## AuCr$_{4}$GaS$_{8}$ [#216], neutral S vacancy defect (next to 1 Au and 3 Cr), 28-atom cell, from the pure elements
r2SCAN meta-GGA results
remark: not the ground state
defect formation energy: 3.07 eV